{"formula": "HfSiC2", "sg": "P6_3mc", "xc": "PET-MAD-S 1.6 (machine-learned potential)", "formation enthalpy [eV per atom]": -0.2}
{"formula": "ordered InAs0.25Sb0.75", "sg": "R3m", "xc": "DFT (LDA)", "formation enthalpy [eV per atom]": -0.1}